First-principles data

* monoclinic TiSbTe4 (C2/m): r2SCAN+rVV10 (remark: metallic, and in good metals electrons carry most of the heat) ratio of bulk modulus to shear modulus 2.25, longitudinal sound velocity 2.85 km/s, transverse wave speed cT 1.50 km/s, Debye sound velocity vD 1.68 km/s, θ_Debye 161 K, theoretical minimum κL 0.34 W m⁻¹ K⁻¹
* tetragonal Ba2MgAu4Ge3 (P-4m2): DFT-r2SCAN (remark: metallic, and in good metals electrons carry most of the heat) ratio of bulk modulus to shear modulus 2.50, longitudinal sound velocity 3.33 km/s, transverse wave speed cT 1.70 km/s, Debye sound velocity vD 1.91 km/s, θ_Debye 200 K, theoretical minimum κL 0.46 W m⁻¹ K⁻¹
* triclinic MnTa2F12 (P-1): r2SCAN+U+rVV10 ratio of bulk modulus to shear modulus 1.53, longitudinal sound velocity 2.80 km/s, transverse wave speed cT 1.66 km/s, Debye sound velocity vD 1.83 km/s, θ_Debye 229 K, theoretical minimum κL 0.60 W m⁻¹ K⁻¹
* Pr2Re3Si5 (P4/mnc): DFT-r2SCAN (remark: metallic, and in good metals electrons carry most of the heat) ratio of bulk modulus to shear modulus 1.85, longitudinal sound velocity 5.47 km/s, transverse wave speed cT 3.07 km/s, Debye sound velocity vD 3.41 km/s, θ_Debye 391 K, theoretical minimum κL 0.96 W m⁻¹ K⁻¹